DFT results

| Formula | Case | Theory | Remark | Eb/n relative to isolated adatoms (positive = attractive) [eV] | Reaction energy for cluster(N) → cluster(N−1) + isolated adatom, all adsorbed [eV] | ΔE per atom relative to bulk metal [eV] | Mean adsorption energy per atom relative to free atoms (positive = exothermic) [eV] | Fragmentation energy into adsorbed clusters of 2 and 2 atoms [eV] |
|---|---|---|---|---|---|---|---|---|
| 4-atom Mo cluster on TiN(111), with a full layer of O in the places of the next N, and H on one O in three | lowest form found, unreacted with the surface | RPBE | the same calculation in r2SCAN+rVV10 missed its lab check; rests on an intact structure that is metastable against reacting with the surface; an idealized termination | 1.60 | 2.37 | 2.89 | 2.76 | 2.23 |